Computed values

MgO in Fm-3m, +3% biaxial strain in the (111) plane by PBE => static relative permittivity 13.4; vs lab value: unstrained MgO (Fm-3m): static permittivity 9.8 (at 10 GHz)